DFT results

PuCl3 (plutonium trichloride) [#176], Ca_Pu center, 1 out of 6 by PET-OMat-S (machine-learned potential) -> substitutional energy 0.03 eV
Hf2PtGa2 [C2/m], Zr substituting for Hf (10-fold site), 1 in 12 by PET-OMat-S (machine-learned potential) -> substitutional energy -0.17 eV
LiScPdSn [#216], Ga_Sn center, 1 out of 8 by r2SCAN meta-GGA -> substitutional energy 0.49 eV
Mg5Zn2In [#69], Sn_In center, 1 out of 4 by N12 (remark: doubtful: it includes the strain energy of another functional's geometry) -> substitutional energy -0.23 eV
Ba3Mg4Zn4 [#121], K_Ba center, 1 out of 9 by vdW-DF-C09 (remark: doubtful: it includes the strain energy of another functional's geometry) -> substitutional energy 0.90 eV
SrSiO3 (strontium metasilicate) [#2], Ba_Sr center (site 3 of 3), 1 out of 6 by mBEEF (remark: doubtful: it includes the strain energy of another functional's geometry) -> substitutional energy -0.08 eV
RhPd3As8 [#148], Pt_Pd center, 1 out of 6 by DFT (PBEsol) -> substitutional energy -0.51 eV
HfTi5N4O6 [#8], Si_N center (site 1 of 4), 1 out of 12 by r2SCAN+D3(BJ)-ATM -> substitutional energy 6.12 eV
GeSi3 [#115], Sn_Si center (site 3 of 4), 1 out of 24 by DFT (PBEsol) -> substitutional energy 0.49 eV
beta-Y2NCl3 [C2/m], Br substituting for Cl (site 2 of 3), 1 in 18 by WC (remark: doubtful: it includes the strain energy of another functional's geometry) -> substitutional energy 0.51 eV
Sn3Ge4Si5 [Cm], Sb substituting for Sn (next to 2 Ge, 1 Si and 1 Sn), 1 in 6 by rMS-RPBEl (remark: doubtful: it includes the strain energy of another functional's geometry) -> substitutional energy 0.57 eV
B7P2As3Sb2 [#160], Ni_B center (next to 1 As and 3 P), 1 out of 28 by DFT (PBEsol) -> substitutional energy 0.82 eV
Y2Cu2Te [#187], Ni_Cu center (site 2 of 2), 1 out of 12 by rVV10 (remark: doubtful: it includes the strain energy of another functional's geometry) -> substitutional energy -0.34 eV
Ag3PSe4 [#31], Al_P center, 1 out of 4 by DFT (PBEsol) -> substitutional energy -1.09 eV
Pt6Pd2B [#225], Al_Pt center, 1 out of 24 by r2SCAN meta-GGA -> substitutional energy -2.33 eV
Ca4AuAg2 [#166], Cd_Ag center, 1 out of 8 by r2SCAN meta-GGA -> substitutional energy 0.01 eV
Sn2GeSi3N8 [R3m], Ce substituting for Sn (4-fold site), 1 in 4 by MACE-MPA-0 (machine-learned potential) -> substitutional energy -1.32 eV
MgRh3In2 [P4/mmm], Pb substituting for In, 1 in 8 by MACE-MPA-0 (machine-learned potential) -> substitutional energy 1.07 eV
TiAl2 [#194], Mn_Ti center, 1 out of 12 by DFT-LDA (remark: doubtful: it includes the strain energy of another functional's geometry) -> substitutional energy 1.80 eV
In4AlSb5 [#22], Si_In center (site 2 of 2), 1 out of 12 by BEEF-vdW (remark: doubtful) -> substitutional energy 1.25 eV
cadmium tin phosphide chalcopyrite, Rh_Cd center, 1 out of 8 by DFT-LDA (remark: doubtful: it includes the strain energy of another functional's geometry) -> substitutional energy 0.19 eV
MnCrF5 [#15], Ga_Mn center, 1 out of 4 by r2SCAN meta-GGA (remark: doubtful) -> substitutional energy 2.11 eV
CdZn7S8 [Pm], In substituting for Zn (site 4 of 7), 1 in 14 by HSE06 hybrid DFT (remark: doubtful: it includes the strain energy of another functional's geometry) -> substitutional energy 2.16 eV
Cu2CdSiS4 [Pmn21], Cr substituting for Cd, 1 in 4 by DFT (PBEsol) -> substitutional energy 1.09 eV
TiS3 (titanium trisulfide) [#11], La_Ti center, 1 out of 8 by r2SCAN meta-GGA (remark: doubtful: it includes the strain energy of another functional's geometry) -> substitutional energy -0.34 eV
Y3Cu7Zn2 [#12], Zr_Y center (16-fold site), 1 out of 9 by r2SCAN+SOC (remark: doubtful: it includes the strain energy of another functional's geometry) -> substitutional energy 0.39 eV
Ag2ZnCl4 [#82], Ga_Zn center, 1 out of 5 by DFT (PBEsol) -> substitutional energy 1.41 eV
LaPtSn [#157], Sb_Sn center, 1 out of 9 by DFT (PBEsol) -> substitutional energy 0.27 eV
Cd7STe6 [R3m], Ga substituting for Cd (site 5 of 7), 1 in 21 by PBEsol+D3(BJ) (remark: doubtful: it includes the strain energy of another functional's geometry) -> substitutional energy 0.53 eV
NiAs-type titanium monoselenide [#194], Te_Se center, 1 out of 18 by DFT (PBEsol) -> substitutional energy 1.34 eV
BaAg2BiAs [#129], Sr_Ba center, 1 out of 8 by DFT-LDA (remark: doubtful: it includes the strain energy of another functional's geometry) -> substitutional energy 0.32 eV
SnPtO4 [#10], Bi_Sn center, 1 out of 4 by SCAN+rVV10 (remark: doubtful: it includes the strain energy of another functional's geometry) -> substitutional energy 3.28 eV